Computed values

sodium rhodium sulfide (NaRhS<sub>2</sub>) (P-3m1) by rSCAN (remark: doubtful: it includes the strain energy of another functional's geometry) => E<sub>form</sub> -0.94 eV per atom